Computed values

| formula | case | theory | remark | reaction enthalpy at 298 K [eV] |
|---|---|---|---|---|
| reaction 1/2 [RhCl(PF3)2]2(g) + 3/2 [Al(CH3)2Cl]2(g) + 2 H2(g) → RhAl(s) + 2 Al(CH3)Cl2(g) + 2 PF3(g) + 4 CH4(g) | - | ωB97M(2) with measured sublimation enthalpies and rev-vdW-DF2's formation energy of the solid | the same calculation in ωB97M-V missed its lab check | -2.25 |
| reaction 13 Al(CH3CH(CH2)CH3)3(g) + 3 TiF4(g) → Ti3Al(s) + 12 Al(CH3CH(CH2)CH3)2F(g) + 15/2 CH3CH(CH3)CH3(g) + 15/2 CH3C(CH2)CH3(g) | - | CCSD(T) with measured sublimation enthalpies and rev-vdW-DF2's formation energy of the solid | - | -2.96 |
| reaction Mo(acac)3(g) + 3/4 (CH3)3CNH2(g) → Mo(s) + 3/4 CH3CN(g) + 27/4 C2H4(g) + 3 CO2(g) | acac: acetylacetonate | ωB97M-V with measured sublimation enthalpies | this method missed its lab check | 5.63 |
| reaction Ru(PF3)5(g) + 3 CH3CH2I(g) + 15 H2(g) → Ru(s) + 3 C2H4(g) + 5 PH3(g) + 15 HF(g) + 3 HI(g) | - | ωB97M-V with measured sublimation enthalpies | this method missed its lab check | 12.34 |